When solid MnSn(C12H26N2)(C5H5)(CO)2 (C12H26N2 has SMILES CC([N-]C(C)(C)C)C(C)[N-]C(C)(C)C) (molecular crystal, space group P21/c, 4 formula units per primitive cell, an ordered model of a disordered crystal) is calculated with rev-vdW-DF2, the shortest Sn···O contact between neighbouring molecules is 3.45 Å.